Simulation summary

formula  case  method  remark  ¹⁷⁷Hf Fermi contact hyperfine interaction [MHz]  dipolar ¹⁷⁷Hf hyperfine coupling constant T (A∥ = a_iso + 2T) [MHz]
monoclinic HfO2  missing oxygen atom neighboring barium substituting for hafnium, charge -3, spin 1/2, on the O site with 3 Hf at a mean 2.08 Å, about C1 symmetry, nucleus: Hf with 6 O at 2.15 to 2.41 Å, with the most spin  hybrid DFT (HSE06)  hardly checked against measurements for such a metal; the orbital term is left out, and may be large; the isotropic part lacks core polarization  137  -9.54